Zn₄CdMgSe₆ (P3m1) was studied in r2SCANh, where its computed energy gap equals 2.06 eV.
Within r²SCAN, BiSnS (C2/m) (pressurized to 3 GPa) is found to have a density of states within about 0.2 eV of the Fermi energy of 0.207 states/eV per atom.
Within r²SCAN, CdNaI₃ (R3̄) ((0001) in-plane biaxial strain of +1%) is found to have a hole effective mass (harmonic mean over directions) of 1.138 m0.
Within r²SCAN, Ti4O5 (I4/m) (+2% biaxial strain in the (001) plane) (remark: doubtful) is found to have a strain energy of 11.25 meV per atom.